DFT results

Within HSE06@PBE, MgCd4ZnS6 (space group P3m1, No. 156) ((10-10) plane strained biaxially by -2.4%) is found to have a calculated band gap E_g of 2.32 eV.
stannic oxide (space group I-4, No. 82) was studied in HSE06@PBE, where its calculated band gap E_g equals 3.88 eV. As measured, SnO2 (rutile, P42/mnm) has a band gap of 3.5 eV.